Calculated properties

Ti3Zn2N (No. 213); r2SCAN meta-GGA; density of states within about 0.4 eV of the Fermi level: 0.883 states/eV per atom
Ti7Co6 (R-3m); vdW-DF2; density of states within about 0.4 eV of the Fermi level: 1.111 states/eV per atom
MgZr2Al (No. 123), neutral Zr vacancy (V_Zr), 36-atom cell; HSE06 hybrid DFT; density of states within about 0.4 eV of the Fermi level: 0.618 states/eV per atom
Hf2Ge (No. 140), La on the Hf site (La_Hf), 1 in 16; HSE06 hybrid DFT; density of states within about 0.4 eV of the Fermi level: 0.357 states/eV per atom
Ca2Pt3Zn (R-3m); r2SCAN+SOC; density of states within about 0.4 eV of the Fermi level: 0.355 states/eV per atom
ScZr3S (Pm-3m); MS-PBEl; density of states within about 0.4 eV of the Fermi level: 0.871 states/eV per atom
In5GaTe4Se2 (No. 156), neutral Se vacancy (V_Se) (next to 6 In), 36-atom cell; DFT (PBEsol); density of states within about 0.4 eV of the Fermi level: 0.351 states/eV per atom
WFePd6 (No. 123), Ni on the Fe site (Ni_Fe), 1 in 4; DFT (PBEsol) (remark: doubtful); density of states within about 0.4 eV of the Fermi level: 0.923 states/eV per atom; spin polarisation near the Fermi level: -25.52 %; net spin moment of the cell: 12.12 μB; largest spin moment on one atom: 3.359 μB
AlB2 (aluminum diboride) (No. 191), Co on the Al site (Co_Al), 1 in 18; MS0 (remark: doubtful: the run may have ended in a false, metastable or unconverged electronic or spin state); density of states within about 0.4 eV of the Fermi level: 0.155 states/eV per atom; net spin moment of the cell: 0.002 μB; largest spin moment on one atom: 0.002 μB
La5As4S (No. 69), Al on the As site (Al_As) (site 1 of 2), 1 in 12; DFT (PBEsol); density of states within about 0.4 eV of the Fermi level: 0.318 states/eV per atom
TiTa5Al2C4 (No. 164); r2SCAN-L; density of states within about 0.4 eV of the Fermi level: 0.247 states/eV per atom
CuZnBi, Ge on the Bi site (Ge_Bi) in a sheet, 1 in 8; HSE06 hybrid DFT; density of states within about 0.4 eV of the Fermi level: 0.224 states/eV per atom
Ag7Te3Se (No. 8); DFT (PBEsol); density of states within about 0.4 eV of the Fermi level: 0.347 states/eV per atom
RhPt2Cu5 (No. 139), neutral antisite Cu on the Pt sublattice (Cu_Pt), 32-atom cell; GAM; density of states within about 0.4 eV of the Fermi level: 0.776 states/eV per atom
Mg9InSn2 (No. 123), Tl on the In site (Tl_In), 1 in 4; r2SCAN+SOC; density of states within about 0.4 eV of the Fermi level: 0.360 states/eV per atom
PtPd6Au (No. 123); HSE06 hybrid DFT; density of states within about 0.4 eV of the Fermi level: 1.105 states/eV per atom
Y3Pt2Si3 (No. 63), Al on the Si site (Al_Si) (9-fold site), 1 in 18; r2SCAN+SOC; density of states within about 0.4 eV of the Fermi level: 0.353 states/eV per atom
Zr6VTe2 (P-62m), Br substituting for Te, 16.7% Br; HSE12; density of states within about 0.4 eV of the Fermi level: 0.521 states/eV per atom
Fe5Si3 (P63/mcm), Rh substituting for Si, 1 in 12; DFT (PBEsol); density of states within about 0.4 eV of the Fermi level: 0.907 states/eV per atom; spin polarisation near the Fermi level: -31.31 %; net spin moment of the cell: 32.92 μB; largest spin moment on one atom: 2.327 μB
Mg2Rh2Si (P4/mbm), neutral Mg-on-Si antisite, 40-atom cell; MS2; density of states within about 0.4 eV of the Fermi level: 0.352 states/eV per atom
NbRh5Si (No. 123); HISS; density of states within about 0.4 eV of the Fermi level: 0.474 states/eV per atom
YV4Fe8 (No. 139), neutral antisite Y on the Fe sublattice (Y_Fe) (site 1 of 2), 26-atom cell; r2SCAN meta-GGA (remark: doubtful); density of states within about 0.4 eV of the Fermi level: 0.797 states/eV per atom; spin polarisation near the Fermi level: -10.50 %; net spin moment of the cell: 18.94 μB; largest spin moment on one atom: 2.522 μB
HfTi5NbN7 (No. 44), Mo on the Ti site (Mo_Ti) (site 5 of 5), 20% Mo; r2SCAN meta-GGA; density of states within about 0.4 eV of the Fermi level: 0.394 states/eV per atom
Ta7PbW8 (No. 12), far pair; DFT (PBEsol); density of states within about 0.4 eV of the Fermi level: 0.689 states/eV per atom